Q: What does r²SCAN+rVV10 give for Cl2 I4 K2 Te1 in C2/m?
A: The average QTAIM atomic volume of K is 24.2 Å^3, the average QTAIM atomic volume of Te is 20.7 Å^3, the average QTAIM atomic volume of I is 49.0 Å^3 and the average QTAIM atomic volume of Cl is 33.4 Å^3.